PET-MAD-S 1.6 (machine-learned potential) predicts that monoclinic ordered Cd0.6Zn0.4Te0.2Se0.8 (space group Cm, No. 8) has a formation energy of -0.74 eV/atom.
AM05 predicts that monoclinic Sn6Te3Se2 (space group C2/m, No. 12) (remark: doubtful: it includes the strain energy of another functional's geometry) has a formation energy of -0.21 eV/atom.
r²SCAN gives a neutral O-site vacancy (V_O) (4-fold site) in tetragonal SrLaTi2O6 (space group I-42m, No. 121) (40-atom supercell) a mean outward shift of the defect site's first shell of neighbours of 0.001 Å and a largest shift of a host atom of 0.228 Å.
HSE gives neutral H at an interstitial site (H_i) in monoclinic Ba4SbS2 (space group P21/m, No. 11) (pure-element reservoirs, 28-atom supercell) (remark: doubtful: it includes the strain energy of another functional's geometry) a formation energy of -1.32 eV.